GGA-PBEsol run on rhombohedral Hg1 O2 Sr1 in #166 finished: E_f = -1.77 eV/atom
r²SCAN run on Ca4S3 in R-3m finished: E_f = -2.09 eV/atom
HSE run on rhombohedral CuS2 (copper disulfide) in #166 (remark: doubtful: it includes the strain energy of another functional's geometry) finished: E_f = -0.06 eV/atom
DFT-LDA run on BaMg2Sn2 in P4/nmm (remark: doubtful: it includes the strain energy of another functional's geometry) finished: E_f = -0.54 eV/atom
BEEF-vdW run on tetragonal Ag1 Ni1 Pt4 in #123 (remark: doubtful: it includes the strain energy of another functional's geometry) finished: E_f = 0.01 eV/atom
r²SCAN run on rhombohedral Ca2 Ga1 Mg3 in #166 finished: E_f = -0.22 eV/atom
GGA-PBEsol run on orthorhombic Ba1 Ge2 Ru2 in #70 finished: E_f = -0.46 eV/atom
MS-PBEl run on tetragonal Fe1 Ti4 in #87 (remark: doubtful: it includes the strain energy of another functional's geometry) finished: E_f = -0.14 eV/atom
vdW-DF3-opt2 run on Zr3Ir in Pm-3n (remark: doubtful: it includes the strain energy of another functional's geometry) finished: E_f = -0.47 eV/atom
r²SCAN run on tetragonal Cr8 Nb3 Ta1 in #115 finished: E_f = 0.13 eV/atom
rVV10 run on monoclinic In1 Sb5 Se4 Te5 in #8, 2D slab, 1 layer finished: E_f = -0.11 eV/atom
DFT-LDA run on tetragonal Ge2 Ir1 Ti2 in #128 (remark: doubtful: it includes the strain energy of another functional's geometry) finished: E_f = -0.69 eV/atom
r²SCAN run on monoclinic Ge2 P8 Si1 Sn1 Zn4 in #8 finished: E_f = -0.21 eV/atom
HSE run on hexagonal Al3 Cu1 Si2 Zr3 in #189 (remark: doubtful: it includes the strain energy of another functional's geometry) finished: E_f = -0.69 eV/atom
MACE-MPA-0 (machine-learned potential) run on La4Ag2O in I4/mmm finished: E_f = -0.94 eV/atom
r2SCAN+rVV10 run on tetragonal K2 Ni1 O2 in #139 finished: E_f = -1.35 eV/atom
WC run on monoclinic Ge5 S2 Se1 Te2 in #8 (remark: doubtful: it includes the strain energy of another functional's geometry) finished: E_f = -0.17 eV/atom
HSE run on monoclinic Au1 In6 Pd5 in #10 (remark: doubtful: it includes the strain energy of another functional's geometry) finished: E_f = -0.62 eV/atom
GGA-PBEsol run on monoclinic Hf1 N2 Ti1 Zr1 in #8 finished: E_f = -1.66 eV/atom
DFT-LDA run on monoclinic Ga3 Mg4 Pt2 in #12 (remark: doubtful: it includes the strain energy of another functional's geometry) finished: E_f = -0.53 eV/atom
PET-OMAD-S (machine-learned potential) run on orthorhombic Cd1 Pb1 Se4 Sn2 in #66 finished: E_f = -0.46 eV/atom
HSE06+D3(BJ) run on monoclinic Hf1 S2 Te4 Zr2 in #8 (remark: doubtful: it includes the strain energy of another functional's geometry) finished: E_f = -1.26 eV/atom
MACE-MPA-0 (machine-learned potential) run on orthorhombic Ga2 In2 S1 Te3 in #42 finished: E_f = -0.37 eV/atom
HSE run on monoclinic La8 P4 S1 Se2 in #12 finished: E_f = -1.90 eV/atom
r²SCAN run on rhombohedral Ga1 N1 Ti6 in #148 finished: E_f = -0.68 eV/atom
GGA-PBEsol run on rhombohedral Cu2 Hf4 Ti3 Zr3 in #166 finished: E_f = 0.07 eV/atom
optB88-vdW run on Sr3Au2Sn2 in C2/m (remark: doubtful: it includes the strain energy of another functional's geometry) finished: E_f = -0.73 eV/atom
PET-MAD-S 1.6 (machine-learned potential) run on Ti3AgS6 in R-3 finished: E_f = -1.40 eV/atom
rVV10 run on triclinic Pd1 S6 Ti2 in #2 finished: E_f = -0.98 eV/atom
HSE run on VMo3Ga2C2 in P3m1 (remark: doubtful: it includes the strain energy of another functional's geometry) finished: E_f = -0.27 eV/atom
WC run on tetragonal Cu4 Ge1 in #125 (remark: doubtful: it includes the strain energy of another functional's geometry) finished: E_f = 0.13 eV/atom
PET-OMAD-S (machine-learned potential) run on Sn2Se3 in Pnma finished: E_f = -0.38 eV/atom